DFT results

DFT-PBEsol run on ordered Cd₀.₅Zn₀.₅O (Pna2₁, no. 33), (010)-oriented surface, 10.3 Å thin film finished: electron affinity = 5.25 eV
DFT-HSE06 run on ordered In₀.₅Ga₀.₅S (P2₁/m, no. 11), (010)-oriented surface, 11.0 Å thin film finished: electron affinity = 3.38 eV
BEEF-vdW run on PbCdOCl2 (P21/c), (010) surface, 18.1 Å film finished: electron affinity = 3.85 eV
DFT-PBEsol run on CuBiSF₂ (Cmcm, no. 63), (110)-oriented surface, 11.0 Å thin film finished: electron affinity = 3.66 eV
DFT-PBEsol run on Ga₃TeSeS, Al atom occupying a Ga lattice site (next to 1 Ga, 1 S and 2 Te) in a sheet, with 8.33% aluminum (remark: doubtful) finished: electron affinity = 3.76 eV
DFT (LDA) run on Fr₂AsOF₅ (I4mm, no. 107), (100)-oriented surface, 6.4 Å thin film finished: electron affinity = 2.49 eV
HSE12s+SOC run on lead metastannate (PbSnO₃) (R3̄, no. 148), (112̄0)-oriented surface, 10.9 Å thin film finished: electron affinity = 3.09 eV
DFT-PBEsol run on SrRhO₆At (P312, no. 149), (112̄0)-oriented surface, 5.4 Å thin film finished: electron affinity = 4.55 eV
DFT-HSE06 run on NaBeP (P6₃/mmc, no. 194), (112̄0)-oriented surface, 9.2 Å thin film finished: electron affinity = 2.69 eV
HSE12 run on FeSeS (P2₁3, no. 198), (001)-oriented surface, 5.5 Å thin film finished: electron affinity = 3.02 eV
HISS run on Ba₂MgS₂I₂ (I4/mmm, no. 139), (100)-oriented surface, 7.4 Å thin film finished: electron affinity = 2.12 eV
DFT-r2SCAN run on Ta₂SnO₆ (C2/m, no. 12), (110)-oriented surface, 10.6 Å thin film finished: electron affinity = 4.32 eV
r²SCAN+D3(BJ) run on AgBSe₂, Ga atom occupying a B lattice site in a sheet, 1 out of 8 (remark: doubtful) finished: electron affinity = 3.83 eV
DFT-HSE06 run on La₂OSe₂ (Cmc2₁, no. 36), (100)-oriented surface, 6.2 Å thin film finished: electron affinity = 2.25 eV
HSE12 run on AlB₃N₄ (R3m, no. 160), (112̄0)-oriented surface, 6.7 Å thin film finished: electron affinity = 2.70 eV
SCAN+rVV10 run on K₂CuO₂, (110) thin film, thickness t ≈ 11 Å (ordered-cell indices), Hg substitution at the outermost Cu sites finished: electron affinity = 3.56 eV
DFT-PBEsol run on PtSbAs (P2₁3, no. 198), (001)-oriented surface, 6.2 Å thin film finished: electron affinity = 4.54 eV
HISS run on NiBiO₄ (I4₁md, no. 109), (110)-oriented surface, 4.7 Å thin film (remark: doubtful: this k-mesh is coarse for a metal) finished: electron affinity = 6.36 eV
DFT-r2SCAN run on Gd2S3-type Y2O3 (Pnma), (001) surface, 12.8 Å film finished: electron affinity = 1.30 eV; vs experiment: Y2O3 (Ia-3): electron affinity = 1.84 eV
r²SCAN+rVV10 run on CaPb2Br6 (C2/m), sheet, 2 layers finished: electron affinity = 3.58 eV
DFT-HSE06 run on cadmium oxide (CdO) (Pm3̄n, no. 223), (001)-oriented surface, 11.4 Å thin film finished: electron affinity = 4.93 eV
DFT-r2SCAN run on LiTlSe₂ (I4̄2d, no. 122), (110)-oriented surface, 6.3 Å thin film finished: electron affinity = 4.39 eV
DFT-HSE06 run on Cu2AlBSe4 (I-4), (100) surface, 13.4 Å film finished: electron affinity = 4.80 eV
DFT-HSE06 run on LaSbO4 (I41/a), (001) surface, 11.6 Å film finished: electron affinity = 3.66 eV
HISS run on Hf3Ti2S10, Se substituting for S (site 3 of 5) in a sheet, 1 in 20 finished: electron affinity = 5.30 eV
DFT-r2SCAN run on CaAl2Si2-type BaMg₂As₂, (112̄0)-oriented surface, 8.9 Å thin film finished: electron affinity = 2.47 eV
r²SCAN+rVV10 run on Cs₂RbAsF₆ (Fm3̄m, no. 225), (110)-oriented surface, 6.6 Å thin film finished: electron affinity = 0.67 eV
HSE12s run on TaSe₂H (R3m, no. 160), atomically thin sheet, N = 2 layers finished: electron affinity = 3.61 eV
DFT-PBEsol run on BaZn2Sb2 (Pnma), (010) surface, 4.5 Å film finished: electron affinity = 3.24 eV
PBEsol+D3(BJ) run on ordered MgS₀.₅Se₀.₅ (I4̄2d, no. 122), (110)-oriented surface, 8.2 Å thin film finished: electron affinity = 3.35 eV
DFT-PBEsol run on CsCl2 (I4/mmm), (100) surface, 9.4 Å film finished: electron affinity = 4.02 eV
vdW-DF2 run on hafnium disulfide (HfS₂), Ti atom occupying a Hf lattice site in a sheet, with 6.25% titanium finished: electron affinity = 5.57 eV